First-principles data

HfCrPt₄ [Pmmm] | GGA-PBEsol (remark: not the ground state) | bulk modulus: 222 GPa
Sc₂Ru₃In [Cmmm] | PET-MAD-S 1.6 (machine-learned potential) | bulk modulus: 148 GPa
InGa₅P₃As₃ [P3m1] | PET-OMat-S (machine-learned potential) | bulk modulus: 63 GPa
HfS2Br2 [P-1] | PET-MAD-S 1.6+D3(BJ) (machine-learned potential) | bulk modulus: 22 GPa